Compound, Symmetry, Method, Result
tetragonal PdFr3H5, "P4/mbm, tetragonal", r²SCAN + spin-orbit coupling, valence-band spin-splitting energy 0.00 meV; α (VB spin splitting) 0.00 eV Å; spin splitting ΔCB 0.00 meV; spin-splitting coefficient α for conduction electrons 0.00 eV Å
orthorhombic SrLiK2Cl5, "Cmc21, orthorhombic", r²SCAN + spin-orbit coupling, valence-band spin-splitting energy 0.00 meV; spin splitting ΔCB 0.00 meV
triclinic C16H11ClN2O4, "P-1, triclinic", r²SCAN + spin-orbit coupling, valence-band spin-splitting energy 0.00 meV; α (VB spin splitting) 0.00 eV Å; spin splitting ΔCB 0.00 meV; spin-splitting coefficient α for conduction electrons 0.00 eV Å
C15H12N6O3Zn, P-1, r²SCAN + spin-orbit coupling, valence-band spin-splitting energy 0.00 meV; α (VB spin splitting) 0.00 eV Å; spin splitting ΔCB 0.00 meV; spin-splitting coefficient α for conduction electrons 0.00 eV Å
tetragonal MgAc2N2Br2, "I4/mmm, tetragonal", r²SCAN + spin-orbit coupling, valence-band spin-splitting energy 0.00 meV; α (VB spin splitting) 0.00 eV Å; spin splitting ΔCB 0.00 meV; spin-splitting coefficient α for conduction electrons 0.00 eV Å
In5BrCl4, I4/m, r²SCAN + spin-orbit coupling, valence-band spin-splitting energy 0.00 meV; α (VB spin splitting) 0.00 eV Å; spin splitting ΔCB 0.00 meV; spin-splitting coefficient α for conduction electrons 0.00 eV Å
tetragonal HfBa4As4, "P42/nmc, tetragonal", r²SCAN + spin-orbit coupling, valence-band spin-splitting energy 0.00 meV; α (VB spin splitting) 0.00 eV Å; spin splitting ΔCB 0.00 meV; spin-splitting coefficient α for conduction electrons 0.00 eV Å
cubic ZrFeTe, "F-43m, cubic", r²SCAN + spin-orbit coupling, valence-band spin-splitting energy 0.00 meV; spin splitting ΔCB 0.00 meV